crystal & space group & functional & result \\
\hline
LiNaAg$_{2}$I$_{4}$ (lithium sodium silver iodide) & I$\bar{4}$2m & PET-MAD-S 1.6 (machine-learned potential) & isotropic shear modulus μ (Hill approximation) 3.57 GPa; VRH Young's modulus 10.07 GPa; C$_{11}$ 22.70 GPa; C$_{12}$ 18.15 GPa; C$_{13}$ 17.44 GPa; C$_{33}$ 19.43 GPa \\
BrCs$_{2}$INa$_{2}$O & I4mm & MACE-MPA-0 (machine-learned potential) & isotropic shear modulus μ (Hill approximation) 5.09 GPa; VRH Young's modulus 13.74 GPa; C$_{11}$ 27.68 GPa; C$_{12}$ 21.10 GPa; C$_{13}$ 3.77 GPa; C$_{33}$ 27.99 GPa \\
GaNbO$_{4}$ (gallium niobium oxide) & I$\bar{4}$ & PBEsol & isotropic shear modulus μ (Hill approximation) 16.72 GPa; VRH Young's modulus 45.72 GPa; C$_{44}$ 22.25 GPa; transverse wave speed c$_{T}$ in a polycrystalline solid 2.579 km/s; Debye temperature from elastic wave velocities 296.1 K \\
Na2ThAs2 & P-3m1 & PBEsol+D4+SOC & isotropic shear modulus μ (Hill approximation) 28.58 GPa; VRH Young's modulus 71.63 GPa; C$_{11}$ 98.89 GPa; C$_{12}$ 31.35 GPa; C$_{13}$ 30.47 GPa \\
VPt5 & Cmmm & PET-OMat-S (machine-learned potential) & isotropic shear modulus μ (Hill approximation) 78.69 GPa; VRH Young's modulus 212.2 GPa; Poisson's ratio (Voigt–Reuss–Hill average) 0.349; longitudinal wave speed c$_{L}$ in a polycrystal 4.253 km/s; transverse wave speed c$_{T}$ in a polycrystalline solid 2.050 km/s; Debye temperature from elastic wave velocities 277.1 K \\
ordered Cs$_{0.8}$K$_{0.2}$F & I4 & PBEsol & isotropic shear modulus μ (Hill approximation) 11.21 GPa; VRH Young's modulus 29.20 GPa; C$_{11}$ 46.04 GPa; C$_{12}$ 17.34 GPa; C$_{13}$ 13.73 GPa \\
InGaAlN$_{3}$ (indium gallium aluminum nitride) & P3m1 & PET-OMat-S (machine-learned potential) & isotropic shear modulus μ (Hill approximation) 85.98 GPa; VRH Young's modulus 217.2 GPa; C$_{11}$ 280.0 GPa; C$_{12}$ 87.38 GPa; C$_{13}$ 74.05 GPa; C$_{33}$ 346.5 GPa \\
Sc$_{3}$SnO (scandium tin oxide) & Pm$\bar{3}$m & MACE-MPA-0 (machine-learned potential) & isotropic shear modulus μ (Hill approximation) 49.23 GPa; VRH Young's modulus 127.0 GPa; C$_{11}$ 153.4 GPa; C$_{12}$ 74.27 GPa; C$_{44}$ 56.99 GPa; Poisson's ratio (Voigt–Reuss–Hill average) 0.290 \\
Ta-Ti-Pd-Zn compound TaTiPd$_{4}$Zn$_{2}$ & Cmmm & PET-OMat-S (machine-learned potential) & isotropic shear modulus μ (Hill approximation) 60.17 GPa; VRH Young's modulus 162.5 GPa; Γ-point frequency of the computational cell's topmost phonon branch 234.9 cm-1; mixing energy relative to TiPd$_{2}$Zn and TaPd$_{2}$Zn in the I4/mmm structure -5.292 meV atom⁻¹; Poisson's ratio (Voigt–Reuss–Hill average) 0.350; longitudinal wave speed c$_{L}$ in a polycrystal 4.924 km/s \\
ilmenite-type MgGeO3 & R-3 & PBEsol & isotropic shear modulus μ (Hill approximation) 99.78 GPa; VRH Young's modulus 252.2 GPa; C$_{11}$ 357.1 GPa; C$_{12}$ 138.1 GPa; C$_{13}$ 84.38 GPa; C$_{33}$ 291.7 GPa \\
SrNiAlGe$_{2}$ (strontium nickel aluminum germanide) & I4mm & MACE-MPA-0 (machine-learned potential) & isotropic shear modulus μ (Hill approximation) 36.62 GPa; VRH Young's modulus 93.63 GPa; C$_{11}$ 116.9 GPa; C$_{12}$ 40.08 GPa; C$_{13}$ 48.62 GPa; C$_{33}$ 127.0 GPa \\
ordered Ta$_{1.5}$Nb$_{0.5}$Cr & P4/mmm & SevenNet-0 (machine-learned potential) & isotropic shear modulus μ (Hill approximation) 18.65 GPa; VRH Young's modulus 54.34 GPa; C$_{11}$ 300.0 GPa; C$_{12}$ 183.0 GPa; C$_{13}$ 190.5 GPa; C$_{33}$ 206.5 GPa \\
Ag4Mg2InGa & P4/mmm & PET-OMat-S (machine-learned potential) & isotropic shear modulus μ (Hill approximation) 17.57 GPa; VRH Young's modulus 48.56 GPa; Poisson's ratio (Voigt–Reuss–Hill average) 0.382; longitudinal wave speed c$_{L}$ in a polycrystal 3.506 km/s; transverse wave speed c$_{T}$ in a polycrystalline solid 1.532 km/s; Debye temperature from elastic wave velocities 195.0 K \\
Cu-Ag-Sn compound CuAgSn & R$\bar{3}$m & PET-MAD-S 1.6 (machine-learned potential) & isotropic shear modulus μ (Hill approximation) 21.96 GPa; VRH Young's modulus 60.29 GPa; C$_{11}$ 130.4 GPa; C$_{12}$ 63.08 GPa; C$_{13}$ 51.39 GPa; C$_{33}$ 120.2 GPa \\
InF$_{3}$ (indium fluoride) & R$\bar{3}$c & PET-OMAD-S (machine-learned potential) & isotropic shear modulus μ (Hill approximation) 20.23 GPa; VRH Young's modulus 44.31 GPa; C$_{11}$ 40.16 GPa; C$_{12}$ -9.75 GPa; C$_{13}$ 18.83 GPa; C$_{33}$ 58.67 GPa \\
Sc-Al compound Sc$_{4}$Al$_{3}$ & P6/mmm & PET-OMat-S (machine-learned potential) & isotropic shear modulus μ (Hill approximation) 35.37 GPa; VRH Young's modulus 89.77 GPa; C$_{11}$ 134.1 GPa; C$_{12}$ 54.46 GPa; C$_{13}$ 35.27 GPa; C$_{33}$ 85.46 GPa \\